NbSSe (R3m, no. 160)
functional: PBE+D3(BJ)
energy of formation: -1.01 eV/atom

Ti2Zr3HfN6 (Cm, no. 8)
functional: DFT (PBEsol)
energy of formation: -1.88 eV/atom

W2Ta2Ge3Si5 (Pm)
functional: DFT-LDA
remark: doubtful: it includes the strain energy of another functional's geometry
energy of formation: -0.32 eV/atom

ordered Na0.75Li0.25I (R-3m, no. 166)
functional: PBE+D3(BJ)
energy of formation: -1.61 eV/atom

willemite-II Si3N4 (I-43d)
functional: vdW-DF-cx
remark: doubtful: it includes the strain energy of another functional's geometry
energy of formation: -1.29 eV/atom
lab value: Si3N4 (phase not stated): formation enthalpy = -787.8 kJ/mol (298.15 K)

Pb2Ni4O9F2 (C2/m, no. 12)
functional: PBE+U
energy of formation: -1.03 eV/atom

SnGe2SeTe2 (P3m1, no. 156)
functional: r2SCAN+rVV10
remark: doubtful: it includes the strain energy of another functional's geometry
energy of formation: -0.17 eV/atom

magnesium germanium nitride (MgGeN2) (P3m1, no. 156)
functional: PBE+D3
remark: doubtful: it includes the strain energy of another functional's geometry
energy of formation: -0.57 eV/atom

NbVO4 (Cmmm, no. 65)
functional: DFT (PBEsol)
energy of formation: -2.54 eV/atom

Hf2TaS3Te3 (Cm)
functional: vdW-DF
energy of formation: -1.14 eV/atom

Cs2PdI6 (I4/mmm)
functional: MACE-MPA-0 (machine-learned potential)
energy of formation: -0.96 eV/atom

VTiTa2C4 (P2/m, no. 10)
functional: PET-OMAD-S (machine-learned potential)
energy of formation: -0.72 eV/atom

WGeC2 (P3m1)
functional: DFT (PBEsol)
energy of formation: 0.53 eV/atom

ordered CuGa0.5Al0.5S2 (I-4, no. 82)
functional: PBEsol+D3
energy of formation: -0.81 eV/atom

IrCu (Pm-3m)
functional: DFT (PBEsol)
energy of formation: 0.32 eV/atom

Ni6CoMn (P4/mmm, no. 123)
functional: r2SCAN meta-GGA
remark: doubtful: it includes the strain energy of another functional's geometry
energy of formation: -0.10 eV/atom

GST124 (GeSb2Te4) (I-4m2, no. 119)
functional: r2SCAN+rVV10
remark: doubtful: it includes the strain energy of another functional's geometry
energy of formation: 0.01 eV/atom
lab value: GeSb2Te4 (phase not stated): formation enthalpy = -92 kJ/mol

In5GaP6 (P31m)
functional: PET-OMAD-S (machine-learned potential)
energy of formation: -0.23 eV/atom

MoTiC (P3m1, no. 156)
functional: DFT (PBEsol)
energy of formation: -0.52 eV/atom

GeSn2N4 (P21/m, no. 11)
functional: PET-OMat-S (machine-learned potential)
energy of formation: 0.17 eV/atom

ordered Ba0.5Ca0.5AuSi (Pmm2, no. 25)
functional: SCAN
remark: doubtful: it includes the strain energy of another functional's geometry
energy of formation: -0.73 eV/atom

lanthanum scandate (LaScO3) (P21/m, no. 11)
functional: RPBE
remark: doubtful: it includes the strain energy of another functional's geometry
energy of formation: -3.48 eV/atom

ZnCaGeAs2 (P-6m2, no. 187)
functional: r2SCAN+rVV10
energy of formation: -0.48 eV/atom

ordered Sn0.5Si0.5O2 (I-4m2, no. 119)
functional: DFT (PBEsol)
energy of formation: -2.08 eV/atom

ZrCaSb2 (R-3m, no. 166)
functional: MACE-MPA-0 (machine-learned potential)
energy of formation: -0.81 eV/atom

CuCaGeSe3 (P-6, no. 174)
functional: PET-OMat-S (machine-learned potential)
energy of formation: -0.51 eV/atom

ordered Mg0.5Cd0.5In2Te4 (F-43m, no. 216)
functional: rSCAN
remark: doubtful: it includes the strain energy of another functional's geometry
energy of formation: -0.47 eV/atom

PdIr3Ge4 (Pm)
functional: LAK
remark: doubtful: it includes the strain energy of another functional's geometry
energy of formation: -0.36 eV/atom

MoHfS4, sheet
functional: DFT (PBE)
energy of formation: -1.01 eV/atom

NASICON-type Sn2RbP3O12
functional: PBEsol+D3
remark: doubtful: it includes the strain energy of another functional's geometry
energy of formation: -2.08 eV/atom

AlBNP (P3m1)
functional: r2SCAN meta-GGA
remark: doubtful: it includes the strain energy of another functional's geometry
energy of formation: -0.07 eV/atom

ZnSiPAs (P3m1, no. 156)
functional: PBEsol+D3(BJ)
energy of formation: -0.11 eV/atom